DFT results

Within r²SCAN, monoclinic CaNbO6Sr2 [P21/c] is found to have a bulk modulus of 115 GPa. Within r2SCAN+rVV10, Bi5Se8 [F-43m] is found to have a bulk modulus of 31 GPa. orthorhombic As2La3Se [Immm] was studied in r2SCAN+rVV10, where its bulk modulus equals 74 GPa. Within r²SCAN, YSc2Mg9 [R-3m] is found to have a bulk modulus of 45 GPa. tetragonal PdPt6Rh [P4/mmm] was studied in r²SCAN, where its bulk modulus equals 248 GPa. hexagonal Ni6Si4Zr [P-6m2] was studied in r²SCAN, where its bulk modulus equals 204 GPa. Within r²SCAN, hexagonal Au2La [P6/mmm] is found to have a bulk modulus of 84 GPa. triclinic F2O3V2 [P-1] was studied in r2SCAN+U, where its bulk modulus equals 77 GPa. hexagonal AgSnTi6 [P-6m2] was studied in r²SCAN, where its bulk modulus equals 110 GPa. Within r²SCAN, orthorhombic B4IrSc [Pbam] is found to have a bulk modulus of 248 GPa. Within r²SCAN, rhombohedral F6ReZn [R-3] is found to have a bulk modulus of 29 GPa. Within r²SCAN, TbNiIn [P-62m] is found to have a bulk modulus of 93 GPa. Within r2SCAN+rVV10, orthorhombic ordered Ba2.5Sr0.5As2 [Immm] is found to have a bulk modulus of 29 GPa. Within r2SCAN+U, hexagonal Co3Mg2O8 [P63mc] is found to have a bulk modulus of 165 GPa. Sr3CaAu6Sn4 [R-3m] was studied in r²SCAN, where its bulk modulus equals 58 GPa. Within r²SCAN, Ag2HfAs2O6 [C2/m] is found to have a bulk modulus of 50 GPa. Within r2SCAN+U, triclinic F3O3V2 [P1] is found to have a bulk modulus of 29 GPa. orthorhombic O7Pr3Sb [Cmcm] was studied in r²SCAN, where its bulk modulus equals 137 GPa. Within r2SCAN+rVV10, monoclinic NSbSr2Zn [P21/m] is found to have a bulk modulus of 52 GPa. cubic BaF6Ti [Fm-3m] was studied in r²SCAN, where its bulk modulus equals 44 GPa. tetragonal Ag3Ba2MgSn4 [P-4m2] was studied in r²SCAN, where its bulk modulus equals 51 GPa. Within r²SCAN, orthorhombic Fe2OS2Sr [Pmmn] is found to have a bulk modulus of 60 GPa. rhombohedral AsMg2Pd3 [R-3m] was studied in r²SCAN, where its bulk modulus equals 120 GPa. triclinic HfNa2O7Si2 [P-1] was studied in r²SCAN, where its bulk modulus equals 61 GPa.